{"compound": "SnAl2S4", "space_group": "Cccm", "system": "(011) facet, 2 S termination above Al", "method": "r2SCAN", "outer atoms move out from slab middle (S) [Å]": 0.10}
{"compound": "TiAl3N4", "space_group": "Pm-3m", "system": "(110) facet, half a layer of Al2N2 termination above AlTiN2", "method": "r2SCAN", "outer atoms move out from slab middle (Al) [Å]": -0.25, "outer atoms move out from slab middle (N) [Å]": -0.05}
{"compound": "AsTe", "space_group": "Fm-3m", "system": "(100) facet, AsTe termination above AsTe", "method": "r²SCAN+rVV10", "outer atoms move out from slab middle (Te) [Å]": -0.06, "outer atoms move out from slab middle (As) [Å]": -0.13}
{"compound": "Nb2Ba2O7", "space_group": "Cmc21", "system": "(130) facet, O termination above O and Ba", "method": "r2SCAN", "outer atoms move out from slab middle (O) [Å]": 0.38}
{"compound": "GeAs2Se4", "space_group": "R-3m", "system": "(10-17) facet, half a layer of GeAs2Se2 termination above Se", "method": "r²SCAN+rVV10", "outer atoms move out from slab middle (As) [Å]": -0.23, "outer atoms move out from slab middle (Se) [Å]": 0.02, "outer atoms move out from slab middle (Ge) [Å]": -0.06}
{"compound": "ThCr2Si2-type Co2BaAs2", "system": "(101) facet, half a layer of Ba termination above Co", "method": "r2SCAN", "outer atoms move out from slab middle (Ba) [Å]": -0.18}
{"compound": "V5SiC2", "space_group": "I4/mcm", "system": "(102) surface, ending in C over V", "method": "r2SCAN", "outer atoms move out from slab middle (C) [Å]": -0.05}
{"compound": "KCdCl3 (potassium cadmium trichloride)", "space_group": "Pnma", "system": "(001) facet, Cl termination above K", "method": "r²SCAN+rVV10", "outer atoms move out from slab middle (Cl) [Å]": -0.01}
{"compound": "TiGe", "space_group": "Pnma", "system": "(210) facet, Ge termination above Ti", "method": "r2SCAN", "outer atoms move out from slab middle (Ge) [Å]": 0.14}
{"compound": "Ca2PN3", "space_group": "Cmce", "system": "(021) facet, Ca termination above N, Ca (out of CaN), N (out of CaN), P, N and Ca", "method": "r2SCAN", "outer atoms move out from slab middle (Ca) [Å]": -0.12}
{"compound": "L10 PtNi", "system": "(101) facet, PtNi termination above PtNi", "method": "r2SCAN", "outer atoms move out from slab middle (Ni) [Å]": -0.01, "outer atoms move out from slab middle (Pt) [Å]": -0.01}
{"compound": "Au4LaCa2Sr", "space_group": "R-3m", "system": "(0001) facet, half a layer of Sr termination above Au", "method": "r2SCAN", "outer atoms move out from slab middle (Sr) [Å]": 0.09}